Pb5SnS5Te (P3m1), -3% biaxial strain in the (11-20) plane, other dimensions held; r2SCAN+rVV10; lowest optical phonon at the zone centre (negative if imaginary): 25.88 cm⁻¹